Relaxed structures from a DFT study of Hf on Al's site next to a vacancy of O in Al2O3 (R-3c)

They can include metastable forms, forms that only their symmetry keeps from distorting, and reference structures, such as a clean host or a free molecule. Many lattices were held, and may come from another functional. Learned potentials proposed many of the starting structures, and made any amorphous part.

A supercell with the defect (75 Al, 1 Hf and 113 O atoms, charge -2, net moment 1 μB), relaxed in HSE06:
189
Lattice="4.7596 10.9917 -4.3321 7.1393 -9.6178 -4.3321 -11.8989 -1.374 -4.3321" pbc="T T T"
Al -0.006 -0.005 -11.074
Al 0.007 -2.744 -10.591
Al -2.383 1.377 -10.598
Al 2.35 1.373 -10.609
O 1.532 2.879 -9.909
O -3.113 -5.38 -9.766
O -0.918 -4.111 -9.766
O -0.731 -1.265 -9.752
O 1.441 -0.006 -9.756
O 6.227 -0.044 -9.774
O 3.986 1.117 -9.818
O -0.746 1.255 -9.759
O -3.118 2.86 -9.751
O -0.951 4.132 -9.762
O -3.099 -2.863 -9.744
O 1.653 -2.859 -9.744
O 4.034 -1.324 -9.741
O -3.288 -0.004 -9.743
O -3.115 5.386 -9.744
Al -4.753 -5.497 -8.914
Al -0.013 -5.493 -8.921
Al -2.368 -1.371 -8.9
Al 2.388 -1.372 -8.886
Al 7.149 -1.384 -8.902
Al -4.762 2.749 -8.9
Al -0.017 2.754 -8.94
Al -2.386 6.865 -8.899
Hf 4.473 2.785 -8.613
Al -4.755 -8.241 -8.43
Al -2.386 -4.103 -8.439
Al 2.382 -4.122 -8.418
Al 4.774 -0.056 -8.412
Al -4.753 -0.008 -8.404
Al 0.012 0.016 -8.421
Al 9.528 -0.006 -8.428
Al -2.388 4.12 -8.426
Al 2.3 4.183 -8.407
Al -4.764 8.234 -8.428
O -3.851 -9.643 -7.616
O -6.399 -8.352 -7.581
O -1.659 -8.359 -7.601
O -4.04 -6.727 -7.618
O 0.735 -6.74 -7.611
O -6.22 -5.493 -7.582
O -1.474 -5.461 -7.648
O 3.306 -5.504 -7.586
O -4.034 -4.218 -7.588
O 0.724 -4.213 -7.594
O 5.488 -4.241 -7.581
O -6.402 -2.662 -7.56
O 3.105 -2.654 -7.576
O 7.878 -2.653 -7.585
O -1.645 -2.624 -7.585
O -3.822 -1.373 -7.566
O 0.915 -1.359 -7.584
O 5.701 -1.424 -7.579
O 10.447 -1.375 -7.585
O 7.91 -0.151 -7.566
O -1.645 -0.104 -7.583
O 3.113 -0.147 -7.581
O 5.645 1.292 -7.58
O -4.024 1.484 -7.572
O 0.718 1.521 -7.617
O 10.252 1.48 -7.587
O -6.214 2.739 -7.566
O -1.479 2.745 -7.594
O 8.09 2.744 -7.573
O -4.031 4.005 -7.573
O 0.637 4.05 -7.604
O -6.411 5.611 -7.57
O -1.669 5.609 -7.578
O 3.098 5.695 -7.575
O -3.849 6.858 -7.579
O 0.904 6.892 -7.569
O -6.414 8.126 -7.582
O -1.661 8.12 -7.585
O -4.044 9.709 -7.612
O -6.368 -0.134 -7.514
O 5.626 4.145 -7.513
Al 2.561 1.756 -7.131
Al -2.389 -6.84 -6.764
Al -7.143 -6.868 -6.744
Al 2.374 -6.881 -6.734
Al 4.743 -2.757 -6.733
Al -4.753 -2.745 -6.726
Al 0.013 -2.72 -6.732
Al 9.525 -2.749 -6.743
Al 7.179 1.343 -6.729
Al -7.148 1.357 -6.732
Al -2.374 1.38 -6.739
Al -4.762 5.49 -6.732
Al -0.018 5.511 -6.731
Al 4.755 5.495 -6.719
Al -2.396 9.598 -6.743
Al -4.779 -5.484 -6.265
Al 4.765 -5.497 -6.262
Al 0.012 -5.448 -6.298
Al -2.376 -1.366 -6.256
Al 7.142 -1.39 -6.254
Al -9.517 2.742 -6.269
Al -4.763 2.74 -6.252
Al 0.024 2.739 -6.276
Al -2.388 6.852 -6.255
Al 2.381 6.883 -6.263
Al 7.136 6.865 -6.263
Al 2.356 -9.606 -6.227
Al -7.149 -1.381 -6.233
Al 2.381 -1.28 -6.239
Al 4.709 2.663 -6.052
O -0.998 -6.702 -5.564
O 1.691 2.658 -5.466
O 4.033 -9.735 -5.413
O 1.73 -8.097 -5.435
O 6.409 -8.132 -5.421
O 3.874 -6.854 -5.411
O -3.166 -5.562 -5.405
O 1.662 -5.575 -5.446
O 6.416 -5.608 -5.426
O -5.498 -4.006 -5.412
O -0.728 -3.971 -5.428
O 4.035 -4.014 -5.416
O -8.063 -2.763 -5.399
O 6.222 -2.762 -5.413
O -3.305 -2.737 -5.415
O 1.461 -2.727 -5.416
O -10.255 -1.493 -5.417
O -5.489 -1.491 -5.396
O -0.736 -1.469 -5.413
O 4.046 -1.502 -5.402
O -7.867 0.111 -5.405
O -3.107 0.114 -5.417
O 6.454 0.07 -5.359
O -10.443 1.374 -5.418
O -5.68 1.374 -5.403
O -0.921 1.382 -5.422
O -7.869 2.633 -5.424
O -3.109 2.636 -5.416
O 6.425 2.614 -5.377
O -5.492 4.236 -5.419
O -0.729 4.225 -5.412
O -3.304 5.478 -5.416
O 1.458 5.499 -5.419
O 6.23 5.526 -5.369
O -0.73 6.745 -5.414
O 4.03 6.775 -5.408
O 1.656 8.355 -5.415
O 6.411 8.353 -5.408
O 3.836 9.624 -5.409
O 1.627 0.068 -5.328
O 4.05 4.272 -5.349
O 3.911 1.307 -5.211
Al 4.762 -8.245 -4.575
Al -2.377 -4.099 -4.577
Al 2.372 -4.111 -4.58
Al -9.521 -0.009 -4.58
Al -4.758 0.005 -4.555
Al 0.006 0.007 -4.568
Al -2.377 4.114 -4.571
Al 2.381 4.117 -4.575
Al 4.759 8.247 -4.573
Al 4.798 -0.054 -4.516
Al 2.394 1.324 -4.171
Al 2.397 -6.871 -4.114
Al 4.755 -2.762 -4.092
Al -4.768 -2.74 -4.083
Al 0 -2.736 -4.089
Al -7.14 1.378 -4.078
Al -2.377 1.376 -4.097
Al 0.001 5.486 -4.094
Al 4.763 5.502 -4.074
O 3.13 -5.366 -3.261
O -1.659 -2.821 -3.255
O -4.019 1.264 -3.265
O 0.732 1.269 -3.251
O -1.646 2.857 -3.256
O 0.922 4.117 -3.258
O 0.921 -4.103 -3.241
O 3.108 -2.859 -3.245
O -4.032 -1.256 -3.248
O 0.71 -1.273 -3.216
O -6.218 0 -3.245
O -1.46 0.011 -3.248
O 3.311 -0.031 -3.192
O 3.099 2.856 -3.243
O 3.108 5.39 -3.239
Al -2.388 -1.357 -2.407
Al 2.372 -1.378 -2.402
Al 0.007 2.74 -2.415
Al 0.003 0.001 -1.931
